| crystal | space group | system | functional | remark | result |
|---|---|---|---|---|---|
| Si diffusion along the Σ5(210)[001] symmetric tilt GB in bcc Mo | - | - | DFT (PBEsol) | the same calculation in r2SCAN missed its lab check | activation enthalpy of diffusion in the [001] direction, including any defect formation enthalpy 2.79 eV |
| 4H-SiC(0001), with one OH on each top Si atom | - | ordered monolayer of the silanetriol C2H8O3Si (O-H* + R-Si(OH)3 → O-Si(OH)2R* + H2O, R = ethyl), 3.49 molecules per nm², 2 per cell | r2SCAN+rVV10 on rev-vdW-DF2 geometries | this kind of calculation missed its lab check; on the hexagonally stacked one of this polytype's two terraces; such changes were mostly too negative; the silanes aren't cross-linked; the uncoated slab has two close forms, which differ in work function | ΔΦ (vacuum level shift, no band bending) 0.54 eV |
| HfSiO4 (hafnium orthosilicate) | I41/amd | Co_Hf center, q = -1, S = 2, near-C2v point group | PBEsol on HSE06 geometries | - | N↑ − N↓ summed over all Co atoms 3.01 electrons; N↑ − N↓ summed over all Hf atoms 0.01 electrons; N↑ − N↓ summed over all O atoms 0.94 electrons; N↑ − N↓ summed over all Si atoms 0.03 electrons |
| O/Ru(10-11) | - | least strongly bound atom of the O adlayer (4.5 nm⁻², 3 per cell), lowest-energy site, other adatoms remaining on the surface | rev-vdW-DF2 | - | maximum displacement of a substrate atom due to all O atoms in the supercell 0.09 angstrom; substrate deformation energy per supercell caused by all its O atoms 0.24 eV |
| amorphous Ga-Zn-O with Ga:Zn = 1:5 | - | O atom (bonded to 1 Ga and 2 Zn; 2.87 Å from the defect) at an O vacancy (charge +2; the missing O was bonded to 2 Ga and 1 Zn; nearest metals Ga at 2.1 Å, Zn at 2.6 Å, Zn at 3.0 Å, Ga at 3.3 Å and Zn at 3.4 Å) | DFT (r2SCAN) | such values missed their lab check; a learned potential made the glass | C_Q (e²qQ/h) of ¹⁷O 5.70 MHz; asymmetry parameter of the nuclear quadrupole interaction 0.61 |
| zincite (zinc(II) oxide) | - | Li_Zn-Li_i pair, charge 0, Cs symmetry, local vibrational mode: the highest of 8, shared by the defect's Li and Li | DFT (r2SCAN) | its lab check passed, but had no case like this; the structure may be metastable in r2SCAN | harm. freq. 711 cm^-1; harmonic wavenumber with ⁶Li in place of ⁷Li at both of the defect's Li 755 cm^-1 |
| TiAl3 (titanium trialuminide) | I4/mmm | Sc_Ti center | DFT (r2SCAN) | not checked against measurements | solution energy of Sc relative to bulk Sc and bulk Ti 0.37 eV |
| H/Si(100)-(2×1) with one H at each end of every dimer | - | reaction Si-H* + La(iPrCp)3 → Si-La(iPrCp)2* + iPrCpH (ligand exchange on a hydrogen-ended surface), simulation cell of area 1.18 nm² | r2SCAN+rVV10 | crowded by its periodic images | TS bond length of the new H-C bond 1.37 angstrom; TS bond length of the new La-Si bond 3.57 angstrom; TS bond length of the scissile Si-H bond 1.97 angstrom; La-C distance at the transition state (a bond that the reaction breaks, shortest of 5) 2.93 Å; La-C distance at the transition state (a bond that the reaction breaks, longest of 5) 2.99 Å; lower bound on the imaginary frequency of the transition state 781 cm^-1 |
| interstitially incorporated Y in H-containing amorphous SiOCN (11% H) | - | average of the lowest-energy sites of the cells | r2SCAN+rVV10 on r2SCAN geometries | not checked against measurements; the glass is a bond-switching model | (3+/+) CTL above the VBM 0.97 eV |
| oxygen-vacancy–sulfur complex near the interface of an amorphous HfO2 film on amorphous In2O3 | - | 2.0 Å from interface 1 on the amorphous HfO2 side | hybrid DFT (HSE06) | one site in one model; a lower state of another sort isn't counted; a lower structure may be missing; includes a wider rearrangement of the stack; not checked against measurements | sulfur binding energy (positive when bound, relative to the free atom) for E_F at the top of the valence band of amorphous In2O3 10.54 eV; E_b(S) at E_F = midgap of a-In2O3 (vs. free S atom, E_b > 0 means bound) 6.47 eV |
| Mn substituted on the Si site at the CoSi2 (fluorite) Σ3 (112)[1-10] symmetric tilt boundary | - | segregant areal density 0.96 nm^-2 | LDA + Landauer transport | the same calculation in r2SCAN missed its lab check on pure metals' clean boundaries; what a magnetic solute adds depends strongly on the functional; may not be converged | added area-specific resistance vs. the undoped boundary 0.12 fΩ m²; areal resistance 1.70 fΩ m²; mean electron reflectivity 58.3 %; specific Landauer conductance (per unit area) 0.3419 ×10¹⁵ S/m² |
| rhombohedral perovskite lanthanum aluminum oxide | - | Mg_Al-N_O pair, charge +2, C1 symmetry, further mode above the host's phonon bands: the 2nd highest of 3, largest on an O with 2 Al and 3 La as neighbours | DFT (r2SCAN) | - | harm. freq. 850 cm^-1 |